Crystal & Space group & Method & Result \\
\hline
FeIr3 & Pm-3m & DFT-r2SCAN & average linear TEC at T = 1000 K 8.9 ppm/K; average linear TEC at T = 1300 K 9.0 ppm/K \\
TaPd & P4/nmm, tetragonal & DFT-r2SCAN & average linear TEC at T = 100 K 5.3 ppm/K; average linear TEC at T = 200 K 6.9 ppm/K; average linear TEC at T = 300 K 7.3 ppm/K; average linear TEC at T = 400 K 7.4 ppm/K; average linear TEC at T = 500 K 7.5 ppm/K; average linear TEC at T = 700 K 7.6 ppm/K \\
Zn$_5$Se$_4$S & R3m, rhombohedral & DFT-r2SCAN & average linear TEC at T = 100 K 3.6 ppm/K; average linear TEC at T = 200 K 6.9 ppm/K; average linear TEC at T = 300 K 7.8 ppm/K; average linear TEC at T = 400 K 8.1 ppm/K; average linear TEC at T = 500 K 8.3 ppm/K; average linear TEC at T = 700 K 8.4 ppm/K \\
hexagonal YInO$_3$ & P6$_3$cm, hexagonal & DFT-r2SCAN & average linear TEC at T = 1000 K 8.4 ppm/K; average linear TEC at T = 1300 K 8.5 ppm/K \\